DFT results

| compound | symmetry | case | theory | remark | effective mass of electrons [m₀] | experiment |
|---|---|---|---|---|---|---|
| Ba3Ti2O7 | Imm2, #44 | -3% equibiaxial strain in (010), other strain components zero | r2SCAN meta-GGA | - | 0.65 | - |
| Ne | Fm-3m | at 4.5 GPa | rVV10 | - | 0.70 | Ne (solid, Fm-3m) at ambient pressure: electron mass = 0.5 m_e (from Wannier series of methyl iodide impurity, impurity absorption spectra) |
| C4H4Cl2HgN2 | C2/c, #15 | - | r2SCAN+D3(BJ) | - | 2.78 | - |
| CsSe3 | P-1, #2 | +2.4% axial strain in the [001] direction | r2SCAN meta-GGA | - | 1.06 | - |
| Cd2SnO4 (dicadmium stannate) | Fddd, #70 | - | SG4 | - | 0.13 | Cd2SnO4 (phase not stated): electron mass = 0.22 m_e (film, 2.8e+20 carriers per cm³, degenerate n-type, varies with carrier density) |
| TiRuAl2 | F-43m, #216 | - | vdW-DF-C09 | - | 0.44 | - |
| BAlN2 | Pca21, #29 | -3% (001) biaxial strain | TPSS | - | 0.51 | - |
| delafossite copper indium oxide | R-3m, #166 | [1-100], [11-20] shear strain component = +3% | r2SCAN+D3(BJ)+SOC | - | 0.51 | - |
| SrMg4O5 | C2/m, #12 | - | DFT (PBEsol) | - | 0.34 | - |
| Mg5BeSSe5 | R3 | - | DFT (PBEsol) | - | 0.20 | - |
| LiGaMn2O6 | R3, #146 | FM | SCAN | - | 1.02 | - |
| AuScSe2 | P3m1, #156 | same cell size and shape as AgScSe2 | HSE06 hybrid DFT | doubtful | 0.21 | - |
| LaFI2 | P63/mmc | - | PBEsol+D3(BJ) | - | 1.61 | - |
| θ-aluminum(III) oxide | - | [100], [010] shear strain component = +1.12% | mBEEF | doubtful: the differences between the cells may be largely numerical noise or rounding | 0.40 | - |
| Sr3NbN3 | Cmcm, #63 | same cell size and shape as Ca3NbN3 | vdW-DF-cx | - | 0.67 | - |
| MgPb3Se4 | P-43m, #215 | - | mBEEF | doubtful | 0.48 | - |